Simulation summary

At the r2SCAN level, Sn-site In (In_Sn) in MgSnSb2 (I-42d) (site fraction 1/10) shows a lattice parameter a of 6.560 Å, a unit-cell parameter c of 12.91 Å, an average bond length at the dopant site (4 nearest neighbors) of 2.826 Å and a volumetric strain based on volume per atom of -0.141 %.
At the PBEsol level, Mn-site W (W_Mn) in manganese aluminium boride MAB phase (Cmmm) (site fraction 1/10) shows a lattice parameter a of 2.889 Å, a cell parameter along the b axis of 11.06 Å, a unit-cell parameter c of 2.853 Å, an average bond length at the dopant site (6 nearest neighbors) of 2.222 Å and a volumetric strain based on volume per atom of 3.255 %.
At the mBEEF level, a neutral vacancy on the Si sublattice (V_Si) (site 6 of 8) in Ir3PtNi4Si8 (Pm) (calculated in a cell of 32 atoms) shows a DOS within ~0.4 eV of EF of 0.315 states/eV per atom.
At the PBEsol+DMFT level, TaNbVWTe8 (Cm) shows a highest long-lived on-site d-electron moment in the paramagnetic (PM) phase of 1.060 Bohr magnetons, a highest instantaneous on-site magnetic moment of the d electrons of 2.122 Bohr magnetons and a QP mass enhancement of 1.519.
According to r2SCAN, W2IrRh(110) (P4/mmm) (3.9-Å-thick slab) has a surface energy γ of 3.25 J/m².
According to HSE06, Hf2Rh2Au(100) (P4/mbm) (11.0-Å-thick slab) has an electron work function of 3.69 eV.
According to rev-vdW-DF2, Zn4SSe2Te(11-20) (R3m) (4.0-Å-thick slab) (remark: doubtful: it includes the strain energy of another functional's geometry) has a surface energy γ of 0.34 J/m².
According to PBEsol, a neutral vacancy on the P sublattice (V_P) in BaPd2PAs (I4/mmm) (supercell size: 30 atoms, reference: pure elements) has an energy of formation of 1.14 eV.
At the MGGAC level, Ru3PtAl4 (R-3m) shows a DOS within ~0.4 eV of EF of 0.296 states/eV per atom.
At the r2SCAN level, Sn-site Al (Al_Sn) (site 6 of 8) in Au5Cu3Sn8 (P3m1) (site fraction 1/24) shows a DOS within ~0.4 eV of EF of 0.323 states/eV per atom.
At the optB88-vdW+U level, Zn-site Ag (Ag_Zn) in LiNbO3-type zinc metatitanate (doped with 25% silver) shows a theoretical widest gap in the density of states around EF of 2.436 eV and a theoretical HOMO-LUMO gap of 0.000 eV. Measurements on undoped ZnTiO3 (R-3) find a band gap of 3.1 eV.
At the WC level, a two-dimensional crystal of ZrP2O6F2 shows an electron affinity χ of 3.64 eV.
At the r2SCAN level, Mn2ZnGa9 (P1) (middle pair) shows a DOS within ~0.4 eV of EF of 0.458 states/eV per atom, a spin polarisation near the Fermi level of -39.23 %, a total spin magnetic moment of the cell of 11.99 Bohr magnetons and a largest single-site spin moment (m_max) of 3.140 Bohr magnetons.
At the HSE12 level, MgIrGe(100) (P4/nmm) (10.2-Å-thick slab) shows an electron work function of 4.44 eV.
At the HISS level, S-site Se (Se_S) in V2CS2 (R-3m) (site fraction 1/14) shows a DOS within ~0.4 eV of EF of 0.255 states/eV per atom.
According to LDA, In3AlAs2Sb2(11-20) (P3m1) (6.6-Å-thick slab) (remark: doubtful: it includes the strain energy of another functional's geometry) has a surface energy γ of 0.50 J/m².
According to LDA, the (010) surface of KHg2AlS4 (I222) (11.2 Å film) (remark: doubtful: it includes the strain energy of another functional's geometry) has a surface energy γ of 0.26 J/m².
According to r2SCAN, B3 beryllium selenide has a longitudinal sound speed in the polycrystalline material of 6.057 km/s, a polycrystalline shear wave velocity of 3.648 km/s and a Debye temperature from elastic constants of 464.8 K.
According to r2SCAN, CaTaIr(100) (P4/nmm) (8.9-Å-thick slab) has a theoretical band gap Eg of 0.00 eV.
At the AM05 level, Ru-site Ta (Ta_Ru) in Ru2B3 (P6_3/mmc) (site fraction 1/16) shows a DOS within ~0.4 eV of EF of 0.242 states/eV per atom.
According to HISS, the (11-20) surface of Zr3NbC2N2 (P-6m2) (4.8 Å film) has a theoretical band gap Eg of 0.00 eV.
According to vdW-DF3-opt2, SrO4Cl2 (Ccce) has an orientationally averaged effective hole mass (harmonic average) of 2.417 m0.
At the AM05 level, V3S4 (P63/m) shows a DOS within ~0.4 eV of EF of 0.595 states/eV per atom.
At the r2SCAN level, a neutral vacancy on the Sb sublattice (V_Sb) (next to 6 Sb) in SnSb3 (Pmm2) (calculated in a cell of 32 atoms) shows a DOS within ~0.4 eV of EF of 0.444 states/eV per atom.